Simulation summary

monoclinic NbTiO4 (Cm) by r2SCAN+U -> volume per atom 11 Å³ per atom